compound; symmetry; system; method; remark; net spin on the atom (in its Voronoi cell) [electrons]
HfSiO4; I41/amd; vacancy of Si, charge -2, spin 1, about C2 symmetry, nucleus: Si with 4 O at 1.62 to 1.63 Å, 3.4 Å from the atom with the most spin, mean of 2 alike; HSE06; this charge is never the stable one; 0.000